- Mo₂SSe₂Te, substitutional As impurity at the Se site (As_Se) (site 2 of 2) in a sheet, substituted fraction x = 1/12: PBEsol substitution energy 1.68 eV
- Mg2AuIn [P4/mmm], neutral B interstitial, 32-atom cell, from the pure elements: r²SCAN formation enthalpy 2.17 eV
- Sb₂SeTe₂ [P1̄], substitutional As impurity at the Se site (As_Se) (3-fold site), substituted fraction x = 1/6: r²SCAN+D3(BJ) cell length a 4.168 Å, unit-cell edge length b 11.04 Å, c 11.31 Å, average distance from the dopant site to its 3 nearest neighbors 2.741 Å, lattice volume change on a per-atom basis -0.895 %
- Ti5Ga11 [P4mm], Cd substituting for Ga (site 7 of 7), 4.55% Cd: PBEsol+DMFT largest long-lived d-shell local moment in the paramagnetic state 0.201 μB, largest instantaneous d-shell magnetic moment 1.655 μB
- HgZn₃SeTe₃ [Amm2], neutral Zn vacancy (V_Zn) (next to 2 Se and 2 Te), 32-atom simulation cell, with respect to the elemental phases: PBEsol formation enthalpy 1.61 eV
- GaAl₂As₃ [Pmn2₁], (100) facet, 6.0 Å slab: HISS (remark: doubtful: it includes the strain energy of another functional's geometry) E_surf 0.91 J/m²
- La4RhIn [C2/c], Hg substituting for In, 1 in 4: PBEsol DOS within ~0.4 eV of E_F 1.066 states/eV per atom
- BaSc₂HfO₆ [Pmc2₁], neutral Sc vacancy (V_Sc), 40-atom simulation cell, with respect to the elemental phases: r²SCAN formation enthalpy 12.86 eV
- Ca₂Zn₃ [Immm], (100) facet, 8.8 Å slab: PBEsol DOS within ~0.2 eV of E_F 0.663 states/eV per atom
- Mg3Y3PdAuCu [P3], neutral Y-on-Mg antisite, 27-atom cell, from the pure elements: SG4 (remark: doubtful: it includes the strain energy of another functional's geometry) formation enthalpy 0.42 eV
- RbNa₂SbO₄ [I4̄2m], (100) facet, 14.9 Å slab: HSE12s conduction band minimum below the vacuum level 3.22 eV
- Sr₂MgPt₂Sn₃ [Cm], (010) facet, 8.8 Å slab: HSE06 DOS within ~0.2 eV of E_F 0.341 states/eV per atom
- ReOCl4 [I4]: rVV10 maximum local spin moment 0.376 μB
- Sc₅PtIn₄ [P4/mmm], (101) facet, 9.6 Å slab: HSE12s (remark: doubtful: it includes the strain energy of another functional's geometry) E_surf 1.30 J/m²
- ScRh2Pt [P4/mmm], Ag substituting for Rh, 25% Ag: r²SCAN cell length a 3.955 Å, c 3.971 Å, average distance from the dopant site to its 12 nearest neighbors 2.800 Å, lattice volume change on a per-atom basis 2.925 %
- Sn₂S₃Te, 2D slab: PBEsol (remark: doubtful) vacuum work function 5.53 eV
- Na₃NbSe₄ [I4̄3m], neutral Se vacancy (V_Se), 32-atom simulation cell, with respect to the elemental phases: PBEsol formation enthalpy 3.42 eV
- TiMn2O6 [P-31m], neutral O vacancy, 27-atom cell, from the pure elements: r²SCAN+rVV10 (remark: not the ground state; doubtful: it includes the strain energy of another functional's geometry) formation enthalpy 3.47 eV
- Cd2SnO4 [Pbam], Re substituting for Sn, 1 in 4: r²SCAN cell length a 5.572 Å, unit-cell edge length b 9.943 Å, c 3.194 Å, average distance from the dopant site to its 6 nearest neighbors 2.039 Å, lattice volume change on a per-atom basis -0.348 %
- Ca2NH [R-3m], (11-20) surface, 14.1 Å film: r²SCAN+rVV10 E_surf 1.40 J/m²
- rhombohedral graphite (C), substitutional Li (Li_C), substituted fraction x = 1/64: rVV10 (remark: doubtful: the cell's symmetry or starting geometry may have kept it from a lower structure) substitution energy 6.55 eV
- rutile MoO₂, (110) facet, 6.9 Å slab: HISS (remark: doubtful: it includes the strain energy of another functional's geometry) E_surf 1.39 J/m²
- Sc₂SbBi [P6₃/mmc], substitutional P impurity at the Sb site (P_Sb), with 12.5% phosphorus: PBEsol DOS within ~0.4 eV of E_F 0.323 states/eV per atom
- Al₂SiTe [I4̄2d], (110) facet, 14.7 Å slab: PET-OMAD-S (machine-learned potential) E_surf 0.70 J/m²
- CrCu₇ [Fm3̄m], neutral Cu-on-Cr antisite defect (Cu_Cr), 32-atom host supercell, Cu-rich regime: PET-OMat-S (machine-learned potential) formation enthalpy -0.03 eV
- V₂CGe [R3m]: LDA DOS within ~0.2 eV of E_F 0.674 states/eV per atom, ⟨v_F⟩ 3.024 10⁵ m/s
- Sc3PtGa2Al3 [P-62m], (10-10) surface, 11.5 Å film: r²SCAN DOS within ~0.2 eV of E_F 0.584 states/eV per atom
- Cs₂VBr₆ [Fm3̄m], substitutional In impurity at the vanadium site (In_V), substituted fraction x = 1/4: PBEsol total magnetization of the cell 2 μB, maximum local spin moment 0.753 μB
- TiCuAl₂ [P1], neutral Al vacancy (V_Al) (next to 9 Al and 3 Cu), 36-atom simulation cell, with respect to the elemental phases: PET-OMAD-S (machine-learned potential) formation enthalpy 1.05 eV
- Ti₃IrRh₂ [P4/mmm], substitutional Hf impurity at the Ti site (Hf_Ti) (next to 4 Ir, 4 Rh and 4 Ti), substituted fraction x = 1/12: r²SCAN cell length a 2.954 Å, c 10.30 Å, average distance from the dopant site to its 12 nearest neighbors 2.849 Å, lattice volume change on a per-atom basis 1.432 %
- Nb₂RhS₆ [C2/m], 2D slab, 2-layer stack: r²SCAN+SOC DOS within ~0.2 eV of E_F 0.237 states/eV per atom
- Ru3Pt [P63/mmc], Ag substituting for Ru, 1 in 18: r²SCAN+SOC (remark: doubtful: it includes the strain energy of another functional's geometry) substitution energy 1.30 eV